We ran DFT-PBEsol on TaNb₂C₂ (space group R3̄m, no. 166) and found that its resistivity–mean free path product in the basal plane is 14.86 10⁻¹⁶ Ω m², its ρλ along the c-axis is 9.911 10⁻¹⁶ Ω m², its polycrystalline Poisson's ratio ν (Hill average) is 0.272, its speed of sound (longitudinal, polycrystalline) is 6.675 km s⁻¹, its transverse acoustic velocity v_T in polycrystalline form is 3.738 km s⁻¹ and its θ_D^el is 531.8 K.
We ran DFT (r2SCAN) on SrCu₂Zn (space group R3̄m, no. 166) and found that its resistivity–mean free path product in the basal plane is 9.016 10⁻¹⁶ Ω m² and its ρλ along the c-axis is 24.55 10⁻¹⁶ Ω m².
When hcp Zn (hexagonal close-packed starting structure) is calculated with DFT-PBEsol, the resistivity–mean free path product in the basal plane is 10.32 10⁻¹⁶ Ω m² and the ρλ along the c-axis is 7.549 10⁻¹⁶ Ω m².
We ran BEEF-vdW on D022 NbGa₃ and found that its resistivity–mean free path product in the basal plane is 51.54 10⁻¹⁶ Ω m² and its ρλ along the c-axis is 37.93 10⁻¹⁶ Ω m².